First-principles data

[PBEsol] trigonal ordered Cd0.5Zn0.5S0.25Se0.75 [P3m1, no. 156]: C13 = 40.41 GPa, C33 = 110.2 GPa, C44 = 16.40 GPa, ν_VRH = 0.347, v_L (polycrystal) = 4.025 km s⁻¹, isotropic aggregate V_S = 1.948 km s⁻¹
[PET-OMat-S (machine-learned potential)] monoclinic NaAsSe3 [C2/m, no. 12] (remark: doubtful: it relaxed to a cell whose proportions differ from the given one's by over 8%): bulk elastic modulus = 13 GPa
[vdW-DF-cx] chalcopyrite CuBSe2: minimum optical phonon frequency ω_min at the Γ point (imaginary modes negative) = 61.11 cm-1
[r2SCAN] hexagonal BaZn2Sn3 [P6/mmm, no. 191]: ΔH_f = -0.22 eV/atom
[HISS+SOC] cubic NaCdIrH6 [F-43m, no. 216] (remark: without LO-TO splitting): top zone-centre optical mode = 2182 cm-1
[PET-OMat-S (machine-learned potential)] rhombohedral KHBr2 [R-3m, no. 166], [1-100] axis strained uniaxially by -3.6%: strain-induced change in total energy = 0.942 meV per atom, uniaxial stress (+ tensile, − compressive) = -0.186 GPa
[PBEsol+D3(BJ)] chalcopyrite copper gallium telluride [I-42d, no. 122], [110] axis strained uniaxially by +1.5%: strain-induced change in total energy = 1.304 meV per atom, uniaxial stress (+ tensile, − compressive) = 1.095 GPa
[LDA] tetragonal SrPtAl3 [I4mm, no. 107]: average DOS within approximately ±0.2 eV of the Fermi level = 0.453 states/eV per atom
[PBEsol] Fe7Al2 [P-3m1], +3.6% biaxial strain in the (0001) plane, other dimensions held: total magnetic moment per atom = 1.70 μB per atom
[MACE-MPA-0 (machine-learned potential)] CrB-type yttrium monosilicide, -1.5% equibiaxial strain in (100): mean atomic volume = 21.2 Å^3/atom
[MS0] rhombohedral Al3B2As5 [R3m, no. 160], -1.2% equibiaxial strain in (10-10): mean atomic volume = 18.9 Å^3/atom
[PET-OMAD-S (machine-learned potential)] kesterite CZTSe [I-4, no. 82]: average κ_L at 300 K = 6.459 W/mK, basal-plane (⊥ c) lattice thermal conductivity at T = 300 K = 6.390 W/mK, κ_L,c(300 K) = 6.596 W/mK, mean phonon thermal conductivity κ_ph at 300 K, excluding phonon-isotope scattering = 6.543 W/mK; vs measured: thermal conductivity 3.2 W/(m K)